DFT results

formula; space group; case; theory; remark; result
Si(100)-(2×1) with every dimer capped by one OH and one H, the OH groups aligned on one side of the row; -; "I atom (bonded to Ti; one of 4 alike) of intact adsorbed TiI4, surface coverage 0.85 nm⁻²"; HSE06 ΔSCF on r2SCAN+rVV10 geometries; "its lab check passed, but had no case like this; the surface is metastable, as it has a lower form; less sure, as electrons probably drifted into a level that the hole pulls down"; I 3d5/2 BE (vs. E_vac of the adsorbate-free surface, one-point calibration to experiment) 624.24 eV
gas-phase abstraction Cu(P(CH3)3)(acac) + OH → Cu(P(CH2)(CH3)2)(acac) + H2O; -; acac: acetylacetonate; ωB97X-D3(BJ); -; "Hirshfeld atomic charge of copper in product 1 0.46 e; length of the new oxygen–hydrogen bond in the second reaction product 0.96 Å; Mayer bond index for the O-H bond formed in the second product 1.00; Hirshfeld charge at the O center of the second product -0.33 e"
clean TiN(100) surface; -; "Cl atom (bonded to Ti of the surface; one of 2 alike) of reacted WCl6 (split into Cl4W (on N and Ti) and 2 × Cl (on Ti)), surface coverage 0.86 nm⁻²"; RPBE ΔSCF on r2SCAN+rVV10 geometries; "not checked against measurements; other products may be lower"; BE(Cl 2p3/2) + Φ(adsorbate-free surface) − BE(Cl 2p3/2, Cl bonded to W in WCl6 gas) -5.14 eV
clean Cu2O(111) surface; -; "C atom (bonded to H, 2 C and Ru; one of 6 alike) of intact adsorbed Ru(EtCp)2, surface coverage 0.81 nm⁻²"; HSE06 ΔSCF on r2SCAN+rVV10 geometries; "not checked against measurements; another termination may be more stable; the surface is metastable, as it has a lower form"; core-level C 1s binding-energy shift (relative to C bonded to H, 2 C and Ru in gaseous Ru(EtCp)2, a mean over 6 such atoms) 0.25 eV
SiH4 adsorbed on Si-terminated NbSi2(10-12) precovered with 6.5 Br per nm²; -; 1.53 nm² cell; r2SCAN+rVV10//rev-vdW-DF2; "the same calculation in rev-vdW-DF2 missed its lab check on clean surfaces; the surface itself rearranges"; E_ads (negative if bound) -0.21 eV
gaseous CoCp(NCMe); -; name: (acetonitrile)(cyclopentadienyl)cobalt; r2SCAN-D4//ωB97X-D3(BJ); "the singlet is spin-contaminated, so the true gap may differ much; a ground state's spin is unsure"; E(singlet) − E(triplet) 0.26 eV
pristine (001) facet of monoclinic-phase WO3; -; ordered monolayer of the carboxylic acid C12H25NO2 (R-COOH → RCOO* + H*, R = 11-aminoundecyl, H* on a surface anion); r2SCAN+rVV10 on rev-vdW-DF2 geometries; "not checked against measurements; a small difference, which magnifies errors; at one density or more, protons moved, so the layer isn't quite the equation's product"; energy change per molecule added on taking the packing density from 1.84 to 3.69 per nm² (negative if energy is released) -2.4 eV
HfC; Fm-3m; Al migration by the vacancy mechanism, on Hf's site, paired with a vacancy of Hf; PBEsol on r2SCAN geometries; "the same calculation in r2SCAN missed its lab check; a lower path may be missing"; activation energy for diffusion with a frozen-in vacancy concentration 3.76 eV
orthorhombic RhSi; Pnma, No. 62; vacancy-mediated Mg diffusion, Si sublattice, paired with V_Si, lattice parameters b < a < c; r²SCAN; this method missed its lab check; activation energy for diffusion with a frozen-in vacancy concentration 0.76 eV
a-InGaZnO (In:Ga:Zn = 2:1:3); -; "Ga atom (bonded to 4 O; 3.15 Å from the defect) at an O vacancy holding one H (charge -1; as H on metal; the missing O was bonded to 2 In, 1 Ga and 1 Zn; nearest metals In at 2.0 Å, In at 2.2 Å, Zn at 2.5 Å, Ga at 3.0 Å and Zn at 3.1 Å)"; r²SCAN; "such values missed their lab check; a learned potential made the glass; metals trap two of the electrons, and in HSE06 such forms are almost never as stable as charge +1"; "⁷¹Ga NMR quadrupolar coupling parameter C_Q 18.9 MHz; electric-field-gradient (EFG) asymmetry η 0.61"
the transition state of the gas-phase ligand exchange Cu(dmap)2 + AlCl3 → Cu(dmap)Cl + Al(dmap)Cl2; -; "doublet path; dmap: 1-dimethylamino-2-propoxide"; ωB97X-D3(BJ); -; "length of the Cu-N bond being cleaved 2.02 Å; order of the breaking copper-nitrogen bond from Mayer analysis 0.81; length of the Al-Cl bond being cleaved 2.27 Å; order of the breaking aluminum-chlorine bond from Mayer analysis 0.62; r_Cu–Cl (forming bond) 2.28 Å; Mayer bond order (MBO) of the Cu–Cl bond being formed 0.66"
tetragonal Pt2Si; I4/mmm, No. 139; shear plane (011), shear direction [100], remaining stresses zero; r²SCAN; -; "strain normal to the shear plane at 1.4% shear strain 0.0 %; strain normal to the shear plane at 3.5% shear strain 0.0 %; strain normal to the shear plane at 5.2% shear strain 0.1 %; strain normal to the shear plane at 6.1% shear strain 0.1 %; strain normal to the shear plane at 7% shear strain 0.1 %; strain normal to the shear plane at 7.9% shear strain 0.1 %"